DFT results

Ba2MoO4 (space group Immm) / r2SCAN+U / crystal density: 6.52 g/cm^3 / formation energy ΔE_cp relative to the most competing phases: 14 meV/atom / electronic density of states at the Fermi level N(E_F): 0.11 per eV per atom
CdNa4P2 (space group Cc) / r2SCAN+rVV10 / crystal density: 3.02 g/cm^3 / formation energy ΔE_cp relative to the most competing phases: 16 meV/atom / cohesive energy: 2.29 eV atom⁻¹
CH2B3N3 (space group Pmm2) / r2SCAN+rVV10 / crystal density: 2.01 g/cm^3 / formation energy ΔE_cp relative to the most competing phases: 12 meV/atom / cohesive energy: 6.07 eV atom⁻¹
ScYLiNaSeS3 (space group R3m) / r²SCAN / crystal density: 3.36 g/cm^3 / cohesive energy: 4.80 eV atom⁻¹
BeScSi (space group P63/mmc) / r²SCAN / crystal density: 3.02 g/cm^3 / formation energy ΔE_cp relative to the most competing phases: -24 meV/atom / cohesive energy: 4.79 eV atom⁻¹ / electronic density of states at the Fermi level N(E_F): 0.42 per eV per atom
Ba2NiWO6 (space group Fm-3m) / r2SCAN+U / crystal density: 7.70 g/cm^3 / formation energy ΔE_cp relative to the most competing phases: -31 meV/atom
SnPbS2 (space group Pmn21) / r2SCAN+rVV10 / crystal density: 6.38 g/cm^3 / cohesive energy: 3.77 eV atom⁻¹; vs measured: SnPbS2 (teallite, Pnma): density = 6.57 g/cm³ (calculated from X-ray cell)
MnSmSbO (space group P4/nmm) / r²SCAN / crystal density: 6.99 g/cm^3 / formation energy ΔE_cp relative to the most competing phases: -63 meV/atom
NiScH3 (space group Cmcm) / r²SCAN / crystal density: 4.54 g/cm^3 / formation energy ΔE_cp relative to the most competing phases: -31 meV/atom / cohesive energy: 3.65 eV atom⁻¹ / electronic density of states at the Fermi level N(E_F): 0.31 per eV per atom
BiPd3Te (space group R3) / r²SCAN / crystal density: 9.91 g/cm^3 / formation energy ΔE_cp relative to the most competing phases: 31 meV/atom / cohesive energy: 3.67 eV atom⁻¹ / electronic density of states at the Fermi level N(E_F): 0.48 per eV per atom
CuPdO2 (space group Pmmm) / r2SCAN+U / crystal density: 7.16 g/cm^3 / formation energy ΔE_cp relative to the most competing phases: 60 meV/atom / electronic density of states at the Fermi level N(E_F): 0.14 per eV per atom
HfNb6Mo5 (space group P3m1) / r²SCAN / crystal density: 9.83 g/cm^3 / formation energy ΔE_cp relative to the most competing phases: 41 meV/atom / electronic density of states at the Fermi level N(E_F): 0.99 per eV per atom
Sn7Te2Cl10 (space group P1) / r2SCAN+rVV10 / crystal density: 4.41 g/cm^3 / formation energy ΔE_cp relative to the most competing phases: 44 meV/atom / cohesive energy: 3.21 eV atom⁻¹
CdMgSb4 (space group C2) / r2SCAN+rVV10 / crystal density: 5.57 g/cm^3 / formation energy ΔE_cp relative to the most competing phases: 28 meV/atom / cohesive energy: 2.51 eV atom⁻¹
LiGa2AsTe2 (space group Cmc21) / r2SCAN+rVV10 / crystal density: 4.93 g/cm^3 / formation energy ΔE_cp relative to the most competing phases: 33 meV/atom / cohesive energy: 3.22 eV atom⁻¹
Zn2BeNb4Ti (space group I4/mcm) / PBEsol / crystal density: 7.59 g/cm^3 / formation energy ΔE_cp relative to the most competing phases: 52 meV/atom / electronic density of states at the Fermi level N(E_F): 0.92 per eV per atom